DFT results

We ran r2SCAN on magnesium chromium vanadium sulfide (MgCr₃VS₈) [R3m, No. 160] and found that its formation energy per atom is -1.08 eV atom⁻¹.
We ran PBEsol on silver gallium tin selenide (AgGaSnSe₄) [Imma, No. 74] and found that its formation energy per atom is -0.34 eV atom⁻¹.
When Hf3S2SeTe3 [R3] is calculated with HSE06+D3(BJ) (remark: doubtful: it includes the strain energy of another functional's geometry), the formation energy per atom is -1.34 eV atom⁻¹.
When potassium thorium oxide (K₄ThO₄) [C2/m, No. 12] is calculated with SevenNet-l3i5+D3(BJ) (machine-learned potential), the formation energy per atom is -2.18 eV atom⁻¹.
When RhAu₅ intermetallic [C2/m, No. 12] is calculated with LAK (remark: doubtful: it includes the strain energy of another functional's geometry), the formation energy per atom is 0.13 eV atom⁻¹.
When La₂Pd₂AlInGa₄ [Pmm2, No. 25] is calculated with MACE-MPA-0 (machine-learned potential), the formation energy per atom is -0.72 eV atom⁻¹.
We ran PBEsol on ruthenium nitride (Ru₂N) [I4₁/amd, No. 141] and found that its formation energy per atom is 0.41 eV atom⁻¹.
We ran HSE06 on TaW₅Nb intermetallic [Fmm2, No. 42] and found that its formation energy per atom is -0.05 eV atom⁻¹.
When Zr2MnIr2RhAl2 [P-4m2] is calculated with r2SCAN-L (remark: doubtful: it includes the strain energy of another functional's geometry), the formation energy per atom is -0.81 eV atom⁻¹.
We ran HSE06 on ZrMoSe₂Te₂ [P3̄m1, No. 164] (remark: doubtful: it includes the strain energy of another functional's geometry) and found that its formation energy per atom is -0.70 eV atom⁻¹.
We ran vdW-DF-cx on Ga2TeSe [P3m1] (P3m1 order with 33% unlike pairs) (remark: doubtful: it includes the strain energy of another functional's geometry) and found that its formation energy per atom is -0.40 eV atom⁻¹.
When In₆PSb₅ [Pmmm, No. 47] is calculated with SCAN+rVV10 (remark: doubtful: it includes the strain energy of another functional's geometry), the formation energy per atom is 0.14 eV atom⁻¹.
We ran PET-MAD-S 1.6 (machine-learned potential) on HfAuCu₄ intermetallic [F4̄3m, No. 216] and found that its formation energy per atom is -0.30 eV atom⁻¹.
We ran r2SCAN-L on InGa₃P₂As₂ [R3m, No. 160] (remark: doubtful: it includes the strain energy of another functional's geometry) and found that its formation energy per atom is -0.38 eV atom⁻¹.
We ran MACE-MPA-0 (machine-learned potential) on HfNb2NiSi4 [Pm] and found that its formation energy per atom is -0.53 eV atom⁻¹.
We ran PET-OMat-S (machine-learned potential) on ZnMg₄SeTe₄ [Imm2, No. 44] and found that its formation energy per atom is -0.86 eV atom⁻¹.
We ran HSE06 on Co4PtAl3 [P4mm] (remark: doubtful: it includes the strain energy of another functional's geometry) and found that its formation energy per atom is -0.46 eV atom⁻¹.
We ran PBEsol+D3(BJ) on C₆H₂Cl₄ [P2₁/c, No. 14] (remark: doubtful: it includes the strain energy of another functional's geometry) and found that its formation energy per atom is -0.11 eV atom⁻¹.
We ran LDA on CoPt₅Cu₄ intermetallic [P4/mmm, No. 123] (remark: doubtful: it includes the strain energy of another functional's geometry) and found that its formation energy per atom is -0.09 eV atom⁻¹.
When PbLaBiZrO₆ [R3, No. 146] is calculated with BLYP, the formation energy per atom is -2.46 eV atom⁻¹.
We ran r2SCAN on hafnium niobium oxide (Hf₃NbO₈) [Cmmm, No. 65] (remark: doubtful: a missing or small moment may come from starting with too little spin, or none) and found that its formation energy per atom is -3.41 eV atom⁻¹.
When In4BiAs2Sb [C222] (C222 order) is calculated with PBEsol, the formation energy per atom is -0.07 eV atom⁻¹.
When Na2ScAsSe2S2 [P2/m] is calculated with MS2 (remark: doubtful: it includes the strain energy of another functional's geometry), the formation energy per atom is -1.17 eV atom⁻¹.
We ran HSE06 on Cu₃TaS₃Te [R3m, No. 160] and found that its formation energy per atom is -0.67 eV atom⁻¹.